compound  symmetry  case  theory  remark  surface energy [J/m2]
(010)-oriented orthorhombic Hg3SeTe4Zn2 surface  Imm2, orthorhombic  8.9 Å thin film  r2SCAN meta-GGA  -  0.21
Y3Au2Zn  P4/mmm  (110) surface, 12.6 Å film  PET-OMAD-S (machine-learned potential)  -  0.99
PtAg8  I4/mmm  (001) surface, 6.0 Å film  HISS  doubtful: it includes the strain energy of another functional's geometry  1.00
(100)-oriented tetragonal AsLi2S4Tl surface  I-42m, tetragonal  9.9 Å thin film  r2SCAN+SOC  doubtful: it includes the strain energy of another functional's geometry  0.30
(010)-oriented orthorhombic CoNi surface  Pnma, orthorhombic  7.9 Å thin film  EAM (force field)  -  1.86
(010)-oriented orthorhombic GePtTe surface  Pca21, orthorhombic  18.9 Å thin film  GGA-PBEsol  -  0.74
(010)-oriented orthorhombic B2CoMn surface  Pmc21, orthorhombic  11.9 Å thin film  HSE06 hybrid DFT  doubtful: it includes the strain energy of another functional's geometry  0.95
Nb5Ru3  P4/mmm  (110) surface, 6.7 Å film  GGA-PBEsol  -  2.42
(110)-oriented cubic HfMgPdPt surface  F-43m, cubic  6.8 Å thin film  r2SCAN meta-GGA  -  1.47
(100)-oriented orthorhombic Ba3CaSr2 surface  Cmmm, orthorhombic  9.9 Å thin film  r2SCAN meta-GGA  -  0.37
(110)-oriented tetragonal CN2Zn surface  I-42d, tetragonal  12.4 Å thin film  r2SCAN meta-GGA  -  0.42
Ti2IrSi2  P4/mbm  (100) surface, 6.1 Å film  HSE06 hybrid DFT  doubtful: it includes the strain energy of another functional's geometry  2.51
Sc5GaTe4  I4/m  (110) surface, 12.9 Å film  mBEEF  doubtful: it includes the strain energy of another functional's geometry  0.46
(001)-oriented orthorhombic AsLa2Pd surface  Cmcm, orthorhombic  8.7 Å thin film  GGA-PBEsol  -  1.17
(010)-oriented monoclinic Ba3Ge2In4 surface  C2/m, monoclinic  4.8 Å thin film  HISS  doubtful: it includes the strain energy of another functional's geometry  0.66
BaGaAlTe4  P4/nbm  (100) surface, 16.8 Å film  GGA-PBEsol  -  0.23